DFT results

Within rVV10, C4H4N8 [P2_1/c, monoclinic] (remark: without LO-TO splitting) is found to have a highest phonon wavenumber at q = 0 (without LO–TO splitting) of 3220 cm^-1.